| crystal | case | theory | remark | result |
|---|---|---|---|---|
| Si(100)-(2×1), with one OH and one H on each dimer, and every OH on the same side of the row | HfCl4 adsorbed on a full inhibitor layer of (dimethylamino)trimethylsilane (bound by SiMe3(NMe2) + H* → SiC3H9* + C2H7N; 3.4 per nm²), 1.18 nm² cell, gas at 10 Pa | transition-state theory on rev-vdW-DF2//r2SCAN+rVV10 | not checked against measurements; with estimated vibrations | log10 θ_eq of the intact molecule at 250 °C, neglecting reactions -10.8 |
| TiN(100) (clean surface) | reaction Co(CO)3(NO) → Co(CO)2(NO)* + CO*, 1.16 nm² cell | optB88-vdW//r2SCAN+rVV10 | r2SCAN+rVV10 missed its lab check on barriers; from a constrained structure, not a true saddle; its electronic state is in doubt | saddle-point energy relative to the isolated reactants -1.48 eV |
| bare Cu(111) | reaction [C7H8N]* + HfCl4 → Cl* + [C7H8N]HfCl3 at a full inhibitor layer of p-toluidine (bound by toluidine → C7H8N* + ½ H2; 4.0 per nm²), less one molecule per cell,, 1.48 nm² cell, gas at 10 Pa | transition-state theory on r2SCAN+rVV10 | not checked against measurements; from a constrained structure, not a true saddle; the products lie above the transition state; the top may be a constrained point on the way into the layer; with estimated vibrations | Arrhenius activation energy for reaction from the adsorbed state (250 °C) 0.46 eV; log10 of the attempt frequency for reaction from the adsorbed state in s⁻¹ at 250 °C 13.1; decadic logarithm of the rate coefficient in s⁻¹ for reaction out of the adsorbed state at 250 °C 8.7; log10 of the reactive sticking coefficient at 250 °C -3.6 |
| a-SiO2 with a surface OH coverage of 4.1 per nm² | reaction O-H* + Ru(EtCp)2 → O-Ru(EtCp)* + EtCpH (Ru(EtCp)2 = bis(ethylcyclopentadienyl)ruthenium) at a full inhibitor layer of (dimethylamino)dimethyl(octyl)silane (bound by SiMe2(nOct)(NMe2) + H* → SiC10H23* + C2H7N; 2.8 per nm²), 1.45 nm² cell, gas at 10 Pa | transition-state theory on r2SCAN+rVV10 | not checked against measurements; from a constrained structure, not a true saddle; one patch of a glass that a learned potential made; the final products' energy is unknown; the slab has a lower form; with estimated vibrations | log10(r_net / s⁻¹) per site at 150 °C, competing reactions neglected -83.2; log10(r_net / s⁻¹) per site at 250 °C, competing reactions neglected -68.0; log10(r_net / s⁻¹) per site at 350 °C, competing reactions neglected -57.6 |
| amorphous HfO2 with 6.7 F per nm² | reaction F* + HfCp(NMe2)3 → NMe2* + Hf(C5H5)F(NMe2)2 (HfCp(NMe2)3 = (cyclopentadienyl)tris(dimethylamido)hafnium), 1.19 nm² cell, gas at 10 Pa | transition-state theory on HSE06-D3(BJ)//r2SCAN+rVV10 | not checked against measurements; one patch of a glass that a learned potential made; the slab has a lower form | Arrhenius-form activation energy for release of the gaseous product from the surface at 250 °C 1.48 eV; log10 of the desorption rate constant of the gaseous product in s⁻¹ at 250 °C 6.1 |
| W(110) (clean surface) | WF6 adsorbed on a full inhibitor layer of acetic acid (bound by AcOH → C2H3O2* + ½ H2; 7.4 per nm²), less one molecule per cell,, 1.48 nm² cell | r2SCAN+rVV10 | not checked against measurements; the adsorbed precursor is ionized, so this holds only at about one per cell | molecular ΔE_ads (negative for binding) -1.12 eV |
| a-InGaZnO4 with a surface OH coverage of 6.9 per nm² | reaction Hf(NEtMe)4 → Hf(NEtMe)3* + NEtMe* (Hf(NEtMe)4 = tetrakis(ethylmethylamido)hafnium), 2.33 nm² cell, gas at 10 Pa | transition-state theory on r2SCAN+rVV10 | this method missed its lab check on sticking probabilities; a higher saddle may lie on the way; a lower path may exist; includes a rearrangement of the surface; one patch of a glass that a learned potential made; the adsorbed molecule has a nearly broken bond; the slab has a lower form; with estimated vibrations | log10 of the attempt frequency for reaction from the adsorbed state in s⁻¹ at 250 °C 12.8; decadic logarithm of the rate coefficient in s⁻¹ for reaction out of the adsorbed state at 250 °C 2.2 |
| β-Si3N4(0001) with 6.0 OH and 6.0 NH per nm², carrying the product of Mo(cht)(CO)3 → Mo(cht)(CO)2* + CO | reaction Mo(cht)(CO)2* + H2 → Mo(cht)(CO)(H2)* + CO, 1.50 nm² cell, gas at 10 Pa | transition-state theory on r2SCAN+rVV10 | not checked against measurements; a lower path may exist; the precursor's own reaction is doubtful; the slab has a lower form | log10 of the attempt frequency for reaction from the adsorbed state in s⁻¹ at 250 °C 10.5; decadic logarithm of the rate coefficient in s⁻¹ for reaction out of the adsorbed state at 250 °C -4.7 |
| disordered RuO2 adlayer on Ru(0001) with surface OH coverage of 3.8 per nm² (model of native RuOx on Ru) | bis(ethylcyclopentadienyl)ruthenium adsorbed on a full inhibitor layer of acetylacetone (enol) (bound by Hacac + OH* → C5H7O2* + H2O; 2.5 per nm²), 1.57 nm² cell | transition-state theory on optB88-vdW//r2SCAN+rVV10 | not checked against measurements; its electronic state is in doubt; one patch of a glass that a learned potential made; with estimated vibrations | Arrhenius activation energy of molecular desorption at 250 °C 1.50 eV; log10(k_des/s⁻¹) for molecular desorption at 150 °C 0.4; log10(k_des/s⁻¹) for molecular desorption at 250 °C 3.8; log10(k_des/s⁻¹) for molecular desorption at 350 °C 6.1 |
| Si0.5Ge0.5(100) with Si-OH and Ge-H on every dimer, zigzagging between the two sides of the row | HfCl4 adsorbed on a full inhibitor layer of (dimethylamino)trimethylsilane (bound by SiMe3(NMe2) + H* → SiC3H9* + C2H7N; 3.3 per nm²), 1.22 nm² cell | transition-state theory on optB88-vdW//r2SCAN+rVV10 | not checked against measurements; one random arrangement of the alloy; with estimated vibrations | log10(k_des/s⁻¹) for molecular desorption at 150 °C 12.2; log10(k_des/s⁻¹) for molecular desorption at 250 °C 13.0 |
| clean CoSi2(111) whose top three atomic planes are Si, Co and Si, in that order | reaction C4H9S* → C4H8 + SH* at a full inhibitor layer of butanethiol (bound by BuSH → C4H9S* + H*; 3.6 per nm²), 1.10 nm² cell | transition-state theory on rev-vdW-DF2//r2SCAN+rVV10 | r2SCAN+rVV10 missed its lab check on layers' densities and losses; a higher saddle may lie on the way; a structure isn't fully relaxed; the loss may only thin the layer | log10(r_net / s⁻¹) per site at 150 °C, competing reactions neglected -5.1; log10(r_net / s⁻¹) per site at 250 °C, competing reactions neglected -1.4; log10(r_net / s⁻¹) per site at 350 °C, competing reactions neglected 1.0; log10(r_net / s⁻¹) per site at 450 °C, competing reactions neglected 2.7 |
| bare Ru(0001) | reaction Hf(NMe2)4 → C8H23HfN4* + H* (by C-H scission; Hf(NMe2)4 = tetrakis(dimethylamido)hafnium) at a full inhibitor layer of butylsilane (bound by SiH3(nBu) → SiC4H10* + H2; 6.3 per nm²), less one molecule per cell,, 1.57 nm² cell, gas at 10 Pa | transition-state theory on rev-vdW-DF2//r2SCAN+rVV10 | not checked against measurements; a surface atom is drawn up, over an unknown barrier; from a constrained structure, not a true saddle; the final products' energy is unknown; the reference layer relaxed to a lower form; with estimated vibrations | log10(r_net / s⁻¹) per site at 150 °C, competing reactions neglected -69.7; log10(r_net / s⁻¹) per site at 250 °C, competing reactions neglected -57.7; log10(r_net / s⁻¹) per site at 350 °C, competing reactions neglected -49.5 |